Formula, Space group, System, Theory, Remark, Result
Li2SiTe3, Imm2, -, r²SCAN, doubtful: the cell is unstable against strain in DFT, modulus of rigidity (Hill average) 8.45 GPa; VRH Young's modulus 22.85 GPa; Poisson's ratio (Hill) 0.351; longitudinal acoustic velocity (polycrystalline average) 3.045 km s⁻¹; transverse wave speed cT in a polycrystalline solid 1.458 km s⁻¹; Debye temperature derived from elastic moduli 157.9 K
Pb2Cd2KRb3, Pm, -, PBEsol, -, modulus of rigidity (Hill average) 6.64 GPa; VRH Young's modulus 16.94 GPa; Poisson's ratio (Hill) 0.274; longitudinal acoustic velocity (polycrystalline average) 2.110 km s⁻¹; transverse wave speed cT in a polycrystalline solid 1.177 km s⁻¹; Debye temperature derived from elastic moduli 113.7 K
C10H10AuN2Se8, P-1, -, rVV10, -, modulus of rigidity (Hill average) 6.89 GPa; VRH Young's modulus 17.96 GPa; Poisson's ratio (Hill) 0.303
CaTcF6, R-3, -, PET-MAD-S 1.6 (machine-learned potential), -, modulus of rigidity (Hill average) 21.84 GPa; VRH Young's modulus 58.41 GPa; ΔE relative to P312 -5.80 meV per atom; Poisson's ratio (Hill) 0.337; longitudinal acoustic velocity (polycrystalline average) 5.582 km s⁻¹; transverse wave speed cT in a polycrystalline solid 2.765 km s⁻¹
Ni9Co2Pt, P4/mmm, at 4 GPa, MACE-MPA-0 (machine-learned potential), -, modulus of rigidity (Hill average) 108.8 GPa; VRH Young's modulus 284.3 GPa; elastic constant C11 342.9 GPa; elastic constant C12 198.4 GPa; elastic constant C13 197.7 GPa; elastic constant C33 336.3 GPa
Ga3InAsSb3, Amm2, -, PET-OMat-S (machine-learned potential), -, modulus of rigidity (Hill average) 26.31 GPa; VRH Young's modulus 65.96 GPa; Poisson's ratio (Hill) 0.254; Vickers hardness HV from an empirical formula 3.972 GPa; longitudinal acoustic velocity (polycrystalline average) 3.877 km s⁻¹; transverse wave speed cT in a polycrystalline solid 2.227 km s⁻¹
HfTi3C3, Cmcm, -, MACE-MPA-0 (machine-learned potential), -, modulus of rigidity (Hill average) 136.7 GPa; VRH Young's modulus 337.4 GPa; Poisson's ratio (Hill) 0.234; longitudinal acoustic velocity (polycrystalline average) 7.491 km s⁻¹; transverse wave speed cT in a polycrystalline solid 4.413 km s⁻¹; Debye temperature derived from elastic moduli 634.2 K
AgNi2Mo, P4/mmm, -, PET-OMat-S (machine-learned potential), -, modulus of rigidity (Hill average) 62.77 GPa; VRH Young's modulus 166.0 GPa; elastic constant C11 290.5 GPa; elastic constant C12 84.30 GPa; elastic constant C13 120.1 GPa; elastic constant C33 189.5 GPa
ScKSiSe2S2, P21, -, MACE-MPA-0 (machine-learned potential), -, modulus of rigidity (Hill average) 11.77 GPa; VRH Young's modulus 30.14 GPa; Poisson's ratio (Hill) 0.280; longitudinal acoustic velocity (polycrystalline average) 3.547 km s⁻¹; transverse wave speed cT in a polycrystalline solid 1.960 km s⁻¹; Debye temperature derived from elastic moduli 219.8 K
Sc4SeS4, C2/m, -, PET-MAD-S 1.6 (machine-learned potential), -, modulus of rigidity (Hill average) 47.69 GPa; VRH Young's modulus 115.9 GPa; Poisson's ratio (Hill) 0.215; longitudinal acoustic velocity (polycrystalline average) 6.130 km s⁻¹; transverse wave speed cT in a polycrystalline solid 3.694 km s⁻¹; Debye temperature derived from elastic moduli 444.8 K
CoAg, P21/m, -, EAM (force field), doubtful, modulus of rigidity (Hill average) 44.84 GPa; VRH Young's modulus 121.4 GPa; Poisson's ratio (Hill) 0.354; longitudinal acoustic velocity (polycrystalline average) 4.522 km s⁻¹; transverse wave speed cT in a polycrystalline solid 2.152 km s⁻¹; Debye temperature derived from elastic moduli 296.9 K
Ni2B3, P63/mmc, -, MACE-MPA-0 (machine-learned potential), doubtful: it relaxed to a cell whose proportions differ from the given one's by over 8%, modulus of rigidity (Hill average) 46.76 GPa; VRH Young's modulus 128.5 GPa; elastic constant C11 171.3 GPa; elastic constant C12 144.0 GPa; elastic constant C13 174.1 GPa; elastic constant C33 335.9 GPa
InB3N4, Amm2, -, GFN1-xTB (tight binding), doubtful: it relaxed to a cell whose proportions differ from the given one's by over 8%, modulus of rigidity (Hill average) 45.73 GPa; VRH Young's modulus 117.5 GPa; Poisson's ratio (Hill) 0.285; longitudinal acoustic velocity (polycrystalline average) 6.553 km s⁻¹; transverse wave speed cT in a polycrystalline solid 3.595 km s⁻¹; Debye temperature derived from elastic moduli 522.3 K
Zr2VCo2Cu, P21/m, -, PET-OMat-S (machine-learned potential), -, modulus of rigidity (Hill average) 62.39 GPa; VRH Young's modulus 163.8 GPa; highest phonon frequency at q = 0 for the cell used in the calculation 302.7 cm⁻¹; relative energy E_rel (reference: C2/m ordering) -5.057 meV per atom; Poisson's ratio (Hill) 0.312; longitudinal acoustic velocity (polycrystalline average) 5.415 km s⁻¹
LaAgF4, P4/mmm, -, PBEsol, -, modulus of rigidity (Hill average) 21.71 GPa; VRH Young's modulus 59.42 GPa; elastic constant C11 140.9 GPa; elastic constant C12 65.09 GPa; elastic constant C13 47.65 GPa
RuGe2, Cmce, -, PET-OMat-S (machine-learned potential), -, modulus of rigidity (Hill average) 45.87 GPa; VRH Young's modulus 123.4 GPa; Poisson's ratio (Hill) 0.345; longitudinal acoustic velocity (polycrystalline average) 4.867 km s⁻¹; transverse wave speed cT in a polycrystalline solid 2.366 km s⁻¹; Debye temperature derived from elastic moduli 310.0 K
FeB-type hafnium monosilicide, -, -, MACE-MPA-0 (machine-learned potential), -, modulus of rigidity (Hill average) 104.3 GPa; VRH Young's modulus 257.1 GPa; Poisson's ratio (Hill) 0.233; longitudinal acoustic velocity (polycrystalline average) 5.451 km s⁻¹; transverse wave speed cT in a polycrystalline solid 3.217 km s⁻¹; Debye temperature derived from elastic moduli 412.5 K
Ga3InP2Sb2, Cmm2, -, MACE-MPA-0 (machine-learned potential), -, modulus of rigidity (Hill average) 27.26 GPa; VRH Young's modulus 70.50 GPa; Poisson's ratio (Hill) 0.293; Vickers hardness HV from an empirical formula 4.117 GPa; longitudinal acoustic velocity (polycrystalline average) 4.349 km s⁻¹; transverse wave speed cT in a polycrystalline solid 2.353 km s⁻¹
LiNbO3-type magnesium titanium trioxide, -, -, rigid-ion Morse (force field), -, modulus of rigidity (Hill average) 103.7 GPa; VRH Young's modulus 264.3 GPa; elastic constant C11 344.7 GPa; elastic constant C12 127.0 GPa; elastic constant C13 119.3 GPa; elastic constant C33 333.1 GPa
Sn6AgCo, R-3, -, SevenNet-0 (machine-learned potential), -, modulus of rigidity (Hill average) 7.80 GPa; VRH Young's modulus 22.44 GPa; elastic constant C11 77.64 GPa; elastic constant C12 58.96 GPa; elastic constant C13 52.33 GPa; elastic constant C33 69.09 GPa
Zr2TiPd2Ni2As4, Pm, -, PBEsol, -, modulus of rigidity (Hill average) 67.76 GPa; VRH Young's modulus 176.2 GPa; Poisson's ratio (Hill) 0.300; longitudinal acoustic velocity (polycrystalline average) 5.449 km s⁻¹; transverse wave speed cT in a polycrystalline solid 2.910 km s⁻¹; Debye temperature derived from elastic moduli 382.3 K
Ag2PtSc, P4/mmm, -, SevenNet-0 (machine-learned potential), -, modulus of rigidity (Hill average) 26.21 GPa; VRH Young's modulus 72.77 GPa; elastic constant C11 149.5 GPa; elastic constant C12 121.7 GPa; elastic constant C13 82.47 GPa; elastic constant C33 124.9 GPa
Hf2SeS, P-3m1, -, MACE-MPA-0 (machine-learned potential), -, modulus of rigidity (Hill average) 80.99 GPa; VRH Young's modulus 205.2 GPa; elastic constant C11 241.3 GPa; elastic constant C12 90.23 GPa; elastic constant C13 111.3 GPa; elastic constant C33 213.6 GPa
CuAlBaTe2Se, Cmc21, -, PET-OMat-S (machine-learned potential), -, modulus of rigidity (Hill average) 10.01 GPa; VRH Young's modulus 25.58 GPa; Poisson's ratio (Hill) 0.277; longitudinal acoustic velocity (polycrystalline average) 2.408 km s⁻¹; transverse wave speed cT in a polycrystalline solid 1.337 km s⁻¹; Debye temperature derived from elastic moduli 146.4 K
Co5Fe2, C2/m, -, SevenNet-0 (machine-learned potential), -, modulus of rigidity (Hill average) 49.38 GPa; VRH Young's modulus 135.0 GPa; Poisson's ratio (Hill) 0.367; longitudinal acoustic velocity (polycrystalline average) 5.186 km s⁻¹; transverse wave speed cT in a polycrystalline solid 2.377 km s⁻¹; Debye temperature derived from elastic moduli 358.3 K
MgCs2Ge, Cmcm, -, SOGGA, -, modulus of rigidity (Hill average) 5.77 GPa; VRH Young's modulus 15.06 GPa; Poisson's ratio (Hill) 0.305; longitudinal acoustic velocity (polycrystalline average) 2.340 km s⁻¹; transverse wave speed cT in a polycrystalline solid 1.239 km s⁻¹
Pt2Ru3Sc6, Immm, -, PET-OMat-S (machine-learned potential), -, modulus of rigidity (Hill average) 44.53 GPa; VRH Young's modulus 118.4 GPa; Poisson's ratio (Hill) 0.329; longitudinal acoustic velocity (polycrystalline average) 4.689 km s⁻¹; transverse wave speed cT in a polycrystalline solid 2.366 km s⁻¹; Debye temperature derived from elastic moduli 299.8 K
AlInS2, Cm, on the lattice of InAlSe2, r²SCAN, -, modulus of rigidity (Hill average) 10.26 GPa; VRH Young's modulus 21.93 GPa; Poisson's ratio (Hill) 0.069; longitudinal acoustic velocity (polycrystalline average) 2.677 km s⁻¹; transverse wave speed cT in a polycrystalline solid 1.821 km s⁻¹
CaPbSn2O6, Fm-3m, -, SevenNet-l3i5 (machine-learned potential), -, modulus of rigidity (Hill average) 81.50 GPa; VRH Young's modulus 205.9 GPa; ΔE relative to P4/mmm 3.96 meV per atom; Poisson's ratio (Hill) 0.263; longitudinal acoustic velocity (polycrystalline average) 6.012 km s⁻¹; transverse wave speed cT in a polycrystalline solid 3.409 km s⁻¹
TiRhCoGe, R3m, -, PET-OMat-S (machine-learned potential), -, modulus of rigidity (Hill average) 68.95 GPa; VRH Young's modulus 184.0 GPa; elastic constant C11 284.4 GPa; elastic constant C12 140.1 GPa; elastic constant C13 130.2 GPa; elastic constant C33 293.8 GPa
HgZnPb2Te4, P2/m, -, PET-OMAD-S (machine-learned potential), -, modulus of rigidity (Hill average) 13.31 GPa; VRH Young's modulus 36.57 GPa; Poisson's ratio (Hill) 0.374; longitudinal acoustic velocity (polycrystalline average) 2.776 km s⁻¹; transverse wave speed cT in a polycrystalline solid 1.246 km s⁻¹; Debye temperature derived from elastic moduli 136.4 K
Ti2SiWC4, P3m1, -, MACE-MPA-0 (machine-learned potential), -, modulus of rigidity (Hill average) 53.98 GPa; VRH Young's modulus 145.2 GPa; elastic constant C11 242.2 GPa; elastic constant C12 134.5 GPa; elastic constant C13 104.9 GPa; elastic constant C33 238.3 GPa